DFT results

clean NiSi(010) (Pnma setting, b the shortest axis), C atom (bonded to 2 H and 2 C) of intact adsorbed EtCOOH, θ = 0.89 nm⁻²; r2SCAN ΔSCF on r2SCAN+rVV10 geometries (remark: its lab check passed, but had no case like this; the thin slab distorts; the surface is metastable, as it has a lower form; at best metastable, as a reacted form is lower; a bond of the surface opens); C 1s XPS peak position on a Fermi-referenced binding-energy scale calibrated with one measured line: 284.72 eV
α-cristobalite SiO2(101) with 4.9 single silanols per nm², C atom (in a molecule with no bond to the surface; bonded to H and 2 C; one of 4 alike) of intact adsorbed benzotriazole, coverage 0.61 per nm²; HSE06 ΔSCF on r2SCAN+rVV10 geometries (remark: its lab check passed, but had no case like this); C 1s XPS binding energy referred to the vacuum level of the surface before adsorption and calibrated to a single measured peak: 290.63 eV
pristine TiN(100), C atom (in C3H7Cl2Si; bonded to 3 H and C) of reacted Si(nPr)Cl3 (split into C3H7Cl2Si (on Ti) and Cl (on Ti)), θ = 0.86 nm⁻²; RPBE ΔSCF on r2SCAN+rVV10 geometries (remark: its lab check passed, but had no case like this; other products may be lower); C 1s XPS peak position on a Fermi-referenced binding-energy scale calibrated with one measured line: 285.32 eV
Ru(0001) surface with a 1/4 ML p(2×2) oxygen adlayer in hcp hollow sites, C atom (in C7H9; bonded to H and 2 C, and to Ru of the surface; C-C 1.46 Å, C-surface Ru 2.15 Å) of the adsorbed product of the step Ru(EtCp)2 → Ru(EtCp)* + EtCp*, θ = 0.99 nm⁻²; RPBE ΔSCF on r2SCAN+rVV10 geometries (remark: its lab check passed, but had no case like this; the product may have lower forms); C 1s XPS peak position on a Fermi-referenced binding-energy scale calibrated with one measured line: 283.71 eV
bare CoSi2(111), ending in a Si-Co-Si trilayer, C atom (bonded to 3 C and Pt) of intact adsorbed Pt(MeCp)Me3, coverage 0.91 per nm²; RPBE ΔSCF on r2SCAN+rVV10 geometries (remark: its lab check passed, but had no case like this); C 1s XPS peak position on a Fermi-referenced binding-energy scale calibrated with one measured line: 285.06 eV
β-Si3N4(0001) with 6.0 NH2 and 6.0 NH per nm², C atom (in C2H6In; bonded to 3 H and In; one of 2 alike) of the adsorbed product of the step N-H* + InMe3 → N-InMe2* + CH4, coverage 0.67 per nm²; PBEsol ΔSCF on r2SCAN+rVV10 geometries (remark: its lab check passed, but had no case like this; the product may have lower forms); C 1s XPS binding energy referred to the vacuum level of the surface before adsorption and calibrated to a single measured peak: 287.45 eV
bare AlN(10-10), C atom (in C2H6N; bonded to 3 H and N; one of 2 alike) of reacted SiH(NMe2)3 (split into C4H13N2Si (on Al and N) and C2H6N (on Al)), coverage 1.08 per nm²; HSE06 ΔSCF on r2SCAN+rVV10 geometries (remark: its lab check passed, but had no case like this; other products may be lower); C 1s XPS binding energy referred to the vacuum level of the surface before adsorption and calibrated to a single measured peak: 290.11 eV
gaseous N,N'-diisopropyl-N'',N''-dimethylguanidine (Hguan), C atom (bonded to H, N and 2 C; C-N 1.45 Å, C-C 1.52 to 1.53 Å), in the isolated-molecule limit; RPBE ΔSCF on r2SCAN+rVV10 geometries; C 1s photoelectron peak position on a vacuum-referenced binding-energy scale calibrated with one experimental line: 290.76 eV; C 1s chemical shift referenced to the carbon atom bonded to 4 H in the free CH4 molecule: -0.08 eV
clean amorphous InGaZnO4 surface, C atom (bonded to 2 C and 2 Co) of intact adsorbed dicobalt hexacarbonyl tert-butylacetylene, θ = 0.86 nm⁻²; PBEsol ΔSCF on r2SCAN+rVV10 geometries (remark: its lab check passed, but had no case like this; one small patch, and a learned potential made the glass); C 1s XPS binding energy referred to the vacuum level of the surface before adsorption and calibrated to a single measured peak: 290.37 eV
clean Ir(111), C atom (in C5H5Ru; bonded to H, 2 C and Ru; one of 5 alike) of the adsorbed product of the step RuCp2 → Ru(C5H5)* + C5H5*, θ = 0.98 nm⁻²; RPBE ΔSCF on r2SCAN+rVV10 geometries (remark: its lab check passed, but had no case like this; the product may have lower forms); C 1s XPS peak position on a Fermi-referenced binding-energy scale calibrated with one measured line: 284.51 eV
hydroxylated m-ZrO2(-111) at a bridging OH coverage of 4.5 nm⁻², C atom (in C12H33HfN4; bonded to 3 H and N; one of 4 alike) of reacted Hf(NEtMe)4 (turned into C12H33HfN4 (with H from the slab, on O and Zr)), θ = 0.75 nm⁻²; HSE06 ΔSCF on r2SCAN+rVV10 geometries (remark: its lab check passed, but had no case like this; other products may be lower); C 1s XPS binding energy referred to the vacuum level of the surface before adsorption and calibrated to a single measured peak: 290.25 eV
aminated m-HfO2(001) with 3.8 bridging NH2/nm² and 3.8 bridging OH/nm², C atom (in C5H7O2; bonded to O and 2 C; one of 2 alike) of reacted acetylacetone (enol) (split into C5H7O2 (on Hf) and H (on N)), θ = 0.95 nm⁻²; r2SCAN ΔSCF on r2SCAN+rVV10 geometries (remark: its lab check passed, but had no case like this; the surface is metastable, as it has a lower form; other products may be lower; less sure, as electrons probably drifted into a level that the hole pulls down); C 1s XPS binding energy referred to the vacuum level of the surface before adsorption and calibrated to a single measured peak: 291.88 eV
structurally distorted (100)-oriented cubic TaN with a bare surface, C atom (bonded to 3 H and C; one of 2 alike) of intact adsorbed acetylacetone (enol), θ = 0.65 nm⁻²; RPBE ΔSCF on r2SCAN+rVV10 geometries (remark: its lab check passed, but had no case like this; the thin slab distorts; the surface is metastable, as it has a lower form; the slab is probably too thin, so it may be 0.4 eV off; at best metastable, as a reacted form is lower); C 1s XPS peak position on a Fermi-referenced binding-energy scale calibrated with one measured line: 285.31 eV
gaseous (diethylamino)silane (SiH3(NEt2)), C atom (bonded to 3 H and C; one of 2 alike), in the isolated-molecule limit; r2SCAN ΔSCF on r2SCAN+rVV10 geometries; C 1s photoelectron peak position on a vacuum-referenced binding-energy scale calibrated with one experimental line: 290.48 eV; C 1s chemical shift referenced to the carbon atom bonded to 4 H in the free CH4 molecule: -0.36 eV; initial-state term of ΔEB(C 1s) relative to C attached to 4 H in CH4 gas: 0.32 eV; final-state effect on the C 1s core-electron binding energy shift from C bonded to 4 H in gaseous CH4: -0.68 eV
F-terminated Si(100)-(2×1) (one F per dimer atom), C atom (in C4H10Ga; bonded to 3 H and C; one of 2 alike) of reacted GaEt3 (split into C4H10FGa (with F from the slab, with no bond to the surface) and C2H5 (on Si)), θ = 0.85 nm⁻²; HSE06 ΔSCF on r2SCAN+rVV10 geometries (remark: its lab check passed, but had no case like this; other products may be lower); C 1s XPS binding energy referred to the vacuum level of the surface before adsorption and calibrated to a single measured peak: 290.58 eV
H:Si0.5Ge0.5(100)-(2×1) with both atoms of every dimer singly H-terminated, C atom (in C7H7O; bonded to 2 H, O and C) of reacted benzaldehyde (turned into C7H7O (with H from the slab, on Si)), θ = 0.82 nm⁻²; HSE06 ΔSCF on r2SCAN+rVV10 geometries (remark: its lab check passed, but had no case like this; one random arrangement of the alloy; other products may be lower); C 1s XPS binding energy referred to the vacuum level of the surface before adsorption and calibrated to a single measured peak: 291.15 eV
bare RuAl(110), C atom (bonded to 3 H and C; one of 3 alike) of intact adsorbed AlEt3, coverage 1.00 per nm²; r2SCAN ΔSCF on r2SCAN+rVV10 geometries (remark: its lab check passed, but had no case like this); C 1s XPS peak position on a Fermi-referenced binding-energy scale calibrated with one measured line: 284.11 eV
clean Cu(111), C atom (in C5MoO5; bonded to O and Mo, and to Cu of the surface; one of 2 alike) of the adsorbed product of the step Mo(CO)6 → Mo(CO)5* + CO*, θ = 1.14 nm⁻²; PBEsol ΔSCF on r2SCAN+rVV10 geometries (remark: its lab check passed, but had no case like this; the product may have lower forms); C 1s XPS peak position on a Fermi-referenced binding-energy scale calibrated with one measured line: 286.05 eV
gaseous tricarbonyl(methylcyclopentadienyl)manganese (Mn(MeCp)(CO)3), C atom (bonded to 3 H and C), isolated molecule; PBEsol ΔSCF on r2SCAN+rVV10 geometries (remark: its lab check passed, but lacked some of these elements); C 1s photoelectron peak position on a vacuum-referenced binding-energy scale calibrated with one experimental line: 291.19 eV; C 1s chemical shift referenced to the carbon atom bonded to 4 H in the free CH4 molecule: 0.35 eV
(0001) face of wurtzite-structure ZnO after hydroxylation, carrying 5.6 OH bridges per nm², C atom (in C2H6Al; bonded to 3 H and Al; C-Al 1.96 Å) of reacted AlMe2Cl (split into C2H6Al (on O) and Cl (on Zn)), θ = 0.92 nm⁻²; HSE06 ΔSCF on r2SCAN+rVV10 geometries (remark: its lab check passed, but had no case like this; the slab has an unscreened polarization field; the slab's own field lowers the top's lines by roughly 0.2 eV against the substrate's; other products may be lower); C 1s XPS binding energy referred to the vacuum level of the surface before adsorption and calibrated to a single measured peak: 286.29 eV
bare Mo(110), C atom (bonded to H and 2 N, and to Mo of the surface) of intact adsorbed imidazole, coverage 0.89 per nm²; RPBE ΔSCF on r2SCAN+rVV10 geometries (remark: its lab check passed, but had no case like this); C 1s XPS peak position on a Fermi-referenced binding-energy scale calibrated with one measured line: 285.19 eV
clean In2O3(111) (bixbyite, space group Ia-3), C atom (in C3H9Si; bonded to 3 H and Si; C-Si 1.88 Å) of the adsorbed product of the step SiMe3(NMe2) → SiMe3* + NMe2*, θ = 0.56 nm⁻²; HSE06 ΔSCF on r2SCAN+rVV10 geometries (remark: its lab check passed, but had no case like this; the product may have lower forms); C 1s XPS binding energy referred to the vacuum level of the surface before adsorption and calibrated to a single measured peak: 289.60 eV
clean W(110), C atom (in C6H13S; bonded to 2 H and 2 C; C-C 1.52 Å; one of 3 alike) of reacted HexSH (split into C6H13S (on W) and H (on W)), θ = 0.88 nm⁻²; RPBE ΔSCF on r2SCAN+rVV10 geometries (remark: its lab check passed, but had no case like this; other products may be lower); C 1s XPS peak position on a Fermi-referenced binding-energy scale calibrated with one measured line: 284.53 eV
gaseous N,N'-diisopropylacetamidine (HiPr-amd), C atom (bonded to 2 N and C), in the isolated-molecule limit; HSE06 ΔSCF on r2SCAN+rVV10 geometries; C 1s photoelectron peak position on a vacuum-referenced binding-energy scale calibrated with one experimental line: 292.04 eV; C 1s chemical shift referenced to the carbon atom bonded to 4 H in the free CH4 molecule: 1.20 eV